We ran optB88-vdW//rev-vdW-DF2 on the reaction CH$_{3}$OH* → CH$_{3}$O* + H* on Ru(0001) precovered with 2.9 TMM per nm² (1.02 nm² cell, tmm: trimethylenemethane) (remark: the same calculation in rev-vdW-DF2 missed its lab check on clean surfaces' barriers) and found that its activation barrier from the adsorbed reactant is 0.97 eV, its reverse activation barrier from the separately adsorbed products is 1.37 eV and its energy of the transition state relative to the gas-phase reactant is 0.63 eV.

We ran rev-vdW-DF2 on NH$_{3}$* dissociation to NH$_{2}$* + H* on O/Rh(111) with 11.9 O atoms/nm² (1.01 nm² cell) (remark: this method missed its lab check on clean surfaces' barriers) and found that its activation barrier from the adsorbed reactant is 2.13 eV, its reverse activation barrier from the separately adsorbed products is 0.64 eV, its energy of the transition state relative to the gas-phase reactant is 0.69 eV and its energy of the transition state less that on the clean surface, both relative to the gas is 0.46 eV.

When the reaction AlH(N(CH3)3)* → AlH* + N(CH3)3* on Al-terminated NiAl(100) is calculated with rev-vdW-DF2 (remark: this method missed its lab check; only an estimate, as no saddle converged), the activation barrier from the adsorbed reactant is 0.88 eV.

When the step Al(CH$_{3}$CH(CH$_{2}$)CH$_{3}$)F$_{2}$* → AlF$_{2}$* + CH$_{3}$CH(CH$_{2}$)CH$_{3}$* on the Al/Ru-terminated RuAl(110) surface is calculated with RPBE//rev-vdW-DF2, the activation barrier from the adsorbed reactant is 0.27 eV and the energy of the transition state relative to the gas-phase reactant is -0.36 eV.

We ran r2SCAN+rVV10//rev-vdW-DF2 on the reaction Ir(MeCp)(cod)* → Ir(cyclo[C(CH2)CHCHCHCH])(cod)* + H* on Ir(100) (cod: 1,5-cyclooctadiene) (remark: the same calculation in rev-vdW-DF2 missed its lab check) and found that its activation barrier from the adsorbed reactant is 0.55 eV and its energy of the transition state relative to the gas-phase reactant is -1.56 eV.